Computed values

HSE06+D3(BJ) run on C12H12CrO6 (R3), at 1 GPa finished: lowest zone-center optical phonon frequency (negative if imaginary) = 79.27 cm-1
PBEsol run on Rb3PoF (Pm-3m) finished: heat of formation = -1.6 eV per atom
TPSS run on ScTiTaO6 (P-31c) finished: volume = 12 Å^3/atom
Stillinger-Weber (force field) run on Zn8S6TeSe (Pm) (remark: without LO-TO splitting) finished: highest Γ-point phonon frequency = 458 cm-1
PBEsol+SOC run on UAu2Si2 (I4/mmm) finished: total magnetic moment per atom = 0.0 μ_B/atom
HISS run on MnFe3Ni12 (P4/mmm) finished: density of states within about 0.4 eV of the Fermi energy = 0.137 states/eV per atom, spin polarization near the Fermi level = 41.56 %, maximum site-projected spin moment = 4.062 μB
EAM (force field) run on Ti3Ni2Cu (P-3m1) finished: lowest zone-center optical phonon frequency (negative if imaginary) = 119.3 cm-1
DD-r2SCANH run on CH3SiNO (Pnma), at 4 GPa finished: computed minimum vertical band gap = 8.626 eV